Within r2SCAN+D4, ZnHg3Cl4 (space group C2/m, No. 12) (anion: Cl) is found to have an energy of hydrolysis to HCl of 0.23 eV per H₂O.

Within r2SCAN, GdNaRb2Cl6 (space group I4/m, No. 87) (anion: Cl, start: crystal) (remark: the crystal is unstable) is found to have an energy of hydrolysis to HCl of 0.15 eV per H₂O.